According to r2SCAN, a neutral Ge-on-Sn antisite (site 1 of 2) in SnGe₅ (P3m1, No. 156) (Sn-rich limit, 48-atom supercell) has a formation enthalpy of -0.24 eV. At the r2SCAN level, a neutral Hf-site vacancy in ordered Hf₀.₅Zr₀.₅Zn (P4/mmm, No. 123) (supercell size: 32 atoms, reference: pure elements) shows a formation enthalpy of 2.21 eV. At the r²SCAN+rVV10 level, a neutral Si interstitial in Ti5GeSi2 (Ama2) (32-atom cell, from the pure elements) shows a formation enthalpy of -0.26 eV. At the r2SCAN level, a neutral Sc-on-Ba antisite (site 2 of 2) in Ba3ScFe2O9 (P-3m1) (30-atom cell, from the pure elements) shows a formation enthalpy of -1.66 eV.